Calculated properties

| formula | space group | method | remark | isotropic shear modulus μ (Hill approximation) [GPa] | Hill-averaged Poisson ratio | longitudinal acoustic velocity (polycrystalline average) [km s⁻¹] | polycrystalline transverse sound velocity [km s⁻¹] | Θ_D (elastic) [K] |
|---|---|---|---|---|---|---|---|---|
| MgZrHg | P4/nmm | BEEF-vdW | doubtful | 30.75 | 0.285 | 3.614 | 1.980 | 233.5 |